## amorphous SiOCN network in which 11% of the atoms are hydrogen (simulation cell Si40O40N18C10H14), reaction Si-N + NH3 → Si-NH2 + H-N of one molecule with one Si-N bond, at one 1.73 Å bond picked as typical, with the attacked Si bonded to 2 O, 1 N and 1 C, and the leaving N to 3 Si at angles of 116° and 118° to the bond, in the product
r2SCAN+rVV10 results
remark: the glass is a bond-switching model; the attacked bond doesn't fully break
distance from the attacked Si to the leaving N: 1.97 Å
distance from the attacked Si to the molecule's N: 1.82 Å
distance from the molecule's N to the transferred H: 3.53 Å
distance from the leaving N to the transferred H: 1.03 Å